Simulation summary

sublimation of 1/2 mol of solid Nb2I10 to give 1 mol of gaseous NbI5, molecular solid, space group: P-1, formula units per primitive cell: 1 by rev-vdW-DF2 (remark: this method missed its lab check on differences between like compounds; probably too high, as the crystal has no thermal expansion or disorder; the crystal's vibrations may need more k-points) -> sublimation entropy ΔS_sub at 298 K and 1 bar 201 J/(mol K)
ferroelectric Pca2_1 Hf0.5Zr0.5O2(001) film sandwiched between Mo(110) electrodes under short-circuit conditions, thickness 8 cation layers, ordered alloy, bcc-Mo strained to the film's in-plane lattice, single domain, abrupt interfaces, cubic fluorite as the polarization reference, top interface enriched by 1/6 O per outermost cation, polarization pointing down by RPBE on r2SCAN+rVV10 geometries (remark: not checked against measurements; includes any change in the interface's reconstruction) -> formation energy of the O-rich interface from the stoichiometric one, referenced to O2 at 0 K without correction -3.41 eV per O added
a free-standing (100) film of 4 cation layers cut from cubic (Fm-3m) ZrO2, bare by LDA on r2SCAN+rVV10 geometries (remark: not checked against measurements; the film left that phase as it relaxed, and what it became depends on the search) -> slab energy in excess of the bulk crystal divided by the total area of both surfaces 1.538 J m-2, energy with respect to the bulk monoclinic (P21/c) phase 714.2 meV per cation, magnitude of the vacuum potential step across the slab 0.00 eV
polar dissociation of an isolated MgBr(NH2) molecule to Mg(NH2)⁺ and Br⁻ by electron impact by r2SCAN-D4//ωB97X-D3(BJ) (remark: not checked against measurements) -> thermochemical onset at 0 K 8.06 eV
the gas-phase dissociative ionization e⁻ + RhCl2Br → RhCl2 + Br⁺ + 2 e⁻ by CCSD(T)//ωB97X-D3(BJ) (remark: not checked against measurements; a ground state's spin is unsure) -> thermochemical onset at 0 K 13.32 eV
amorphous indium gallium oxide (1:2 In:Ga) with one O replaced by N, at an O site with original bond lengths of 1.93, 1.95 and 1.97 Å (Ga–O) and 2.15 Å (In–O) by HISS (remark: a learned potential made the glass; not checked against measurements, and a related check on crystals missed; a single hole may be bound too weakly; one site in one model; may include the glass's own relaxation; includes a lasting rearrangement of the glass) -> U_eff 0.43 eV
gaseous SbH2(SiH3) by PBE0-D3(BJ) -> magnitude of the dipole moment 0.12 D, E_HOMO -7.24 eV, theoretical E_LUMO − E_HOMO 6.58 eV, zero point energy 99.2 kJ mol⁻¹, standard-state entropy at 298 K 306 J/(mol K), harmonic frequency of the strongest IR band 863 1/cm
clean W(110), inhibitor layer of pyrrole (bound by pyrrole → C4H4N* + ½ H2), supercell area of 1.48 nm² by RPBE//r2SCAN+rVV10 (remark: r2SCAN+rVV10 missed its lab check on layers' densities and losses; the full layer is unfavourable at 200 °C and 100 Pa) -> saturation coverage θ_sat (filled until no sites remain or further molecules gain over 2.0 eV less than the first) 4.7 molecules per nm²